DFT results

zircon thorium orthogermanate / MACE-MPA-0 (machine-learned potential) / shear modulus (Hill average) 54.54 GPa / Young's modulus (Hill average) 145.8 GPa / elastic constant C11 244.1 GPa / elastic constant C12 58.33 GPa / elastic constant C13 109.7 GPa / elastic constant C33 331.6 GPa
MgZnO2 (magnesium zinc oxide) in Cm / PET-OMat-S (machine-learned potential) / volume 12.3 Å³/atom
SiGe5N8 in R-3m, neutral N vacancy (next to 3 Ge and 1 Si), 28 atoms per supercell, pure elements as reference / PET-OMat-S (machine-learned potential) / formation energy 1.71 eV
GaAlAsSb in R3m, Te substituting for As, 1 in 7 / DFT (PBEsol) / calculated widest gap near the Fermi level 0.392 eV / calculated gap between filled and empty levels 0.000 eV